According to rev-vdW-DF2, *CH₃C(C)CHC(C)CH + *O → *CH₃C(C)CHC(C)C + *OH on Ru(0001) (remark: not checked against measurements) has a reaction energy E_rxn, non-interacting separate adsorbates of 0.72 eV.

At the r2SCAN+rVV10 level, the reaction Si-O + H2O → Si-OH + H-O of one molecule with one Si-O bond in amorphous ZrSiO₄ network (one scissile bond (1.67 Å, chosen for a low TS), attacked Si center bound to 4 O, leaving-group O to 1 Si and 2 Zr at 98° and 105° to the scissile bond) (remark: this method missed its lab check on reaction energies; a learned potential made the glass; the search is unsure in glasses with a metal) shows a Δ_rE relative to the infinitely separated molecule and glass, negative if exoergic of -0.63 eV.

According to rev-vdW-DF2, the reaction OSiO* → SiO* + O* on Si-terminated NiSi2(111) (remark: not checked against measurements) has a reaction energy E_rxn, non-interacting separate adsorbates of 1.39 eV.

At the optB88-vdW//r2SCAN+rVV10 level, the reaction MoCl5 → MoCl5* (between the inhibitors) at a full inhibitor layer of ethanol (bound by EtOH → C2H5O* + ½ H2; 6.7 per nm²), less one molecule per cell, on clean (110) facet of W (1.48 nm² periodic slab model) (remark: not checked against measurements; the inhibitors move aside, over an unknown barrier; the reference layer relaxed to a lower form) shows a reaction energy with the products still adsorbed, referenced to the separated reactants of -3.41 eV.